{"compound": "rhombohedral Sn2Pd2AuSb", "space_group": "R-3m", "method": "r2SCAN+SOC", "calculated energy gap [eV]": 0.00}
{"compound": "ZrTi2SSe5", "space_group": "P3m1", "method": "LDA", "average DOS within approximately ±0.2 eV of the Fermi level [states/eV per atom]": 0.259}
{"compound": "ilmenite SnMgO3", "method": "r²SCAN", "elastic constant C44 [GPa]": 78.32, "largest normal-mode wavenumber at the simulation cell's Brillouin-zone center [1/cm]": 641.0, "Voigt-Reuss-Hill Poisson ratio ν_VRH": 0.275, "longitudinal sound velocity v_l (polycrystalline) [km s⁻¹]": 7.015, "polycrystalline transverse sound velocity [km s⁻¹]": 3.908, "Debye characteristic temperature from elastic data [K]": 577.7}
{"compound": "monoclinic BaHBrCl", "space_group": "Pm", "method": "N12", "mean atomic volume [Å3/atom]": 26.6}
{"compound": "monoclinic Sn2Be2PAs3", "space_group": "C2", "system": "-1.5% biaxial strain in the (001) plane", "method": "GGA-PBEsol", "mean atomic volume [Å3/atom]": 20.9}
{"compound": "metacinnabar (HgS)", "system": "+1% uniaxial strain along [001]", "method": "PET-MAD-S 1.6+D3(BJ) (machine-learned potential)", "frequency of the lowest Γ-point optical mode (negative values denote imaginary frequencies) [1/cm]": 155.6}
{"compound": "orthorhombic Co4La2Ge3As", "space_group": "Amm2", "system": "on the lattice of La2Co4Sb3As", "method": "PBEsol+DMFT", "long-time d-shell moment in the paramagnet (maximum over sites) [Bohr magnetons]": 0.539, "largest unscreened (instantaneous) d-shell local moment [Bohr magnetons]": 1.495, "QP mass enhancement": 1.881}
{"compound": "Mn2OsSi", "space_group": "Pmmm", "system": "-1.2% biaxial strain in the (100) plane", "method": "PBEsol+DMFT", "long-time d-shell moment in the paramagnet (maximum over sites) [Bohr magnetons]": 2.559, "largest unscreened (instantaneous) d-shell local moment [Bohr magnetons]": 2.932}